Calculated properties

compound  case  method  Ge–H distance of the newly created bond at the product geometry [Å]
Ge(111), with one H on each top Ge atom  etch step (*Ge)GeH3 + HF(g) + H2O(g) → *GeH + GeH3F(g) + H2O(g) (HF breaking the last Ge-Ge back bond, with H2O as the proton's relay), 1.25 nm² cell  r²SCAN+rVV10  1.54